Simulation summary

Task: estimate the HSE06 result for the (001) facet of ScPdSi (space group #62) (thickness t = 3.7 Å).
Answer: DOS near E_F (about ±0.2 eV) 0.621 states/eV per atom

Task: estimate the optPBE-vdW result for the (100) facet of SrMgGe (space group #62) (thickness t = 3.9 Å) (remark: doubtful: it includes the strain energy of another functional's geometry).
Answer: E_surf 0.91 J m-2

Task: estimate the GGA-PBEsol result for substitutional Hg on the In site in a sheet of InSbO₃ (1 out of 6).
Answer: substitution energy 4.49 eV

Task: estimate the HSEsol result for the (110) facet of NaH₃ZnO₃ (space group #106) (thickness t = 7.6 Å).
Answer: calculated E_gap 4.89 eV